Calculated properties

At the r2SCAN level, GaN (F-43m) (in tension along [110], other stresses relaxed) shows a volumetric strain at a tensile strain of 30% of 4.7 % and a volumetric strain at a tensile strain of 32.5% of 0.4 %.